Calculated properties

r2SCAN+U gives NiBiAg₃O₆ (C2) a magnetization M of 0.0 μB per atom. r2SCAN meta-GGA predicts that IrOs₃LaSb₁₂ (112̄0) (R3̄) (remark: may be polar) has a surface formation energy of 1.2 J m⁻².